Computed values

RuPS3 (C2/m)
functional: r2SCAN+rVV10
volume: 18.2 Å³/atom